Calculated properties

amorphous InGaZnO4 (cooled at 270 K/ps), O atom (bonded to 1 In and 2 Ga; 3.63 Å from the defect) at an O vacancy (charge +2; the missing O was bonded to 1 In, 1 Ga and 1 Zn; nearest metals Zn at 1.7 Å, In at 2.1 Å, Ga at 2.9 Å, Zn at 3.2 Å and Zn at 3.5 Å); HSE06 on r²SCAN geometries (remark: such values missed their lab check; a learned potential made the glass; includes a lasting rearrangement of the glass); ¹⁷O quadrupolar coupling constant C_Q: 4.78 MHz